First-principles data

Within r2SCAN+rVV10, Bi5SnMn2La (P4/nmm) is found to have a mass per unit volume of 9.09 g/cm³, a formation energy ΔE_cp relative to the most competing phases of 87 meV/atom, an E_coh of 3.28 eV per atom and a density of states at the Fermi level of 0.32 per eV per atom.

Within r2SCAN+rVV10, Sc3InSe6 (P3m1) is found to have a mass per unit volume of 4.69 g/cm³, a formation energy ΔE_cp relative to the most competing phases of 60 meV/atom and an E_coh of 4.74 eV per atom.

Within r²SCAN, CsMoN2 (Fd-3m) is found to have a mass per unit volume of 5.20 g/cm³, a formation energy ΔE_cp relative to the most competing phases of 6 meV/atom, an E_coh of 4.56 eV per atom and a density of states at the Fermi level of 0.35 per eV per atom.

Sb2Po2S (R-3m) was studied in r2SCAN+D4, where its mass per unit volume equals 7.35 g/cm³, its formation energy ΔE_cp relative to the most competing phases equals 8 meV/atom and its density of states at the Fermi level equals 0.00 per eV per atom.